Formula & Method & Result \\
\hline
SiClI$_3$ adsorbed on the Si-terminated (10$\bar{1}$1) surface of hexagonal MoSi$_2$ & rev-vdW-DF2 & Cl-Si bond length within the adsorbate 2.05 Å; longest Si-I bond length within the adsorbate 2.47 Å \\
SiBr$_3$Cl adsorbate on the silicon-terminated (112) face of tetragonal-phase WSi$_2$ & rev-vdW-DF2 & Cl-Si bond length within the adsorbate 2.04 Å; longest Si-Br bond length within the adsorbate 2.22 Å \\
Si$_2$Cl$_6$/C49-TiSi$_2$(021) (Si-terminated, a < c < b) & rev-vdW-DF2 & Cl-Si bond length within the adsorbate 2.05 Å; Si-Si bond length within the adsorbate 2.37 Å \\